* orthorhombic CeNiSnH (cerium nickel tin hydride) [Pnma, orthorhombic]: DFT-r2SCAN DOS(E_F) (with SOC) 0.56 per eV per atom